Ru (0001), bare, reaction C8H17S* → C8H16 + SH* at a full inhibitor layer of 1-octanethiol (bound by OctSH → C8H17S* + ½ H2; 5.7 per nm²), slab cell with a surface area of 1.57 nm²
functional: optB88-vdW//r2SCAN+rVV10
remark: r2SCAN+rVV10 missed its lab check on layers' densities and losses
activation barrier: 1.55 eV
reaction energy ΔE, products in the adsorbed state: 1.15 eV
reaction energy ΔE, products fully separated: 2.69 eV
desorption energy E_des of the gas-phase product: 1.54 eV

amorphous HfO2 with 6.7 OH/nm², reaction O-H* + Hf(NO3)4 → O-Hf(NO3)3* + HNO3 at a full inhibitor layer of bis(dimethylamino)dimethylsilane (bound by SiMe2(NMe2)2 + H* → SiC4H12N* + C2H7N; 1.7 per nm²), lateral cell area 1.19 nm², under 10 Pa of gas
functional: transition-state theory on rev-vdW-DF2//r2SCAN+rVV10
remark: not checked against measurements; an unconfirmed saddle; one patch of a glass that a learned potential made; with estimated vibrations
log10 k_fwd (k_fwd in s⁻¹, adsorbed reactant) at 250 °C: 11.0
log10(k_rev/s⁻¹) at 250 °C: 10.2
log10 of the reactive sticking coefficient at 250 °C: -3.3

bare TiN(100) slab, reaction MoO2Cl2 → MoO2Cl* + Cl* at a full inhibitor layer of 2,2,6,6-tetramethyl-3,5-heptanedione (enol) (bound by Hthd → C11H19O2* + ½ H2; 1.7 per nm²), lateral cell area 1.78 nm², under 10 Pa of gas
functional: transition-state theory on optB88-vdW//r2SCAN+rVV10
remark: not checked against measurements; from a constrained structure, not a true saddle; its electronic state is in doubt; the rate leaves out the wait in a deeper state, so may be far too fast; the top may be a constrained point on the way into the layer; with estimated vibrations
log10(k_rev/s⁻¹) at 400 °C: -6.4
log10 of the reactive sticking coefficient at 400 °C: 0.0

bare Cu(111), reaction HfCl4 → HfCl3* + Cl* at a full inhibitor layer of pinacolborane (bound by HBpin → BC6H12O2* + ½ H2; 2.7 per nm²), less one molecule per cell,, 1.48 nm² cell
functional: rev-vdW-DF2//r2SCAN+rVV10
remark: not checked against measurements; the inhibitors move aside, over an unknown barrier
reaction energy to the adsorbed products, relative to the separated reactants: -1.38 eV

methylated amorphous SiO2 with 2.8 Si-CH3/nm² and 1.4 OH/nm² (model of SiOCH), reaction O-[C3H9Si]* + Ni(dmap)2 → O-Ni(dmap)* + [C3H9Si]dmap (Ni(dmap)2 = bis(1-dimethylamino-2-propoxo)nickel) at a full inhibitor layer of (dimethylamino)trimethylsilane (bound by SiMe3(NMe2) + H* → SiC3H9* + C2H7N; 0.7 per nm²), slab cell with a surface area of 1.45 nm²
functional: optB88-vdW//r2SCAN+rVV10
remark: not checked against measurements; one patch of a glass that a learned potential made; the slab may have a lower form
reaction energy to the adsorbed products, relative to the separated reactants: -0.12 eV

W (110), bare, reaction [C6H5N]H* + Mo(NMe2)4 → [C6H5N]Mo(NMe2)3* + HNMe2 (Mo(NMe2)4 = tetrakis(dimethylamido)molybdenum) at a full inhibitor layer of aniline (bound by aniline → C6H6N* + ½ H2; 2.7 per nm²), less one molecule per cell,, slab cell with a surface area of 1.48 nm²
functional: rev-vdW-DF2//r2SCAN+rVV10
remark: not checked against measurements; its electronic state is in doubt
Ea from the adsorbed state: 1.10 eV